SSb₂SeTe in P2₁/m, #11, (010) biaxial strain, ε = +2% / HSEsol / calculated minimum direct band gap: 0.762 eV
fluorite-type Cl₂Sr, -2.4% uniaxial strain parallel to [110] / HSE06+D3 / calculated minimum direct band gap: 6.818 eV / E(ε) − E(0): 1.747 meV atom⁻¹ / tension-positive uniaxial stress: -0.741 GPa; vs measured: unstrained Cl2Sr (Fm-3m): band gap 7.5 eV
CdCu₂S₂SiTe₂ in C2, #5, +1% uniaxial strain parallel to [001] / AM05+U / calculated minimum direct band gap: 0.876 eV
Ge₃O₂Se₄ in P1, #1, (010) biaxial strain, ε = +2.4% / GW (G0W0@r2SCAN) / calculated minimum direct band gap: 2.734 eV
C₂SiTi in P4̄m2, #115 / HSE / calculated minimum direct band gap: 1.545 eV
AuPS₂ in Cm, #8, +2.4% uniaxial strain parallel to [001] / rVV10 / calculated minimum direct band gap: 0.469 eV
AlInN₂ in P3m1, #156, at a pressure of 5 GPa / WC / calculated minimum direct band gap: 1.008 eV; vs measured: Al0.5In0.5N (alloy, wurtzite, P63mc): optical gap 2.56 eV (film, sputtered on sapphire, degenerate n-type 10^20-10^21 cm-3, Burstein-Moss shifted)
BiBr₂I₄Li₂Tl in P1, #1 / DD-PBE0 / calculated minimum direct band gap: 3.741 eV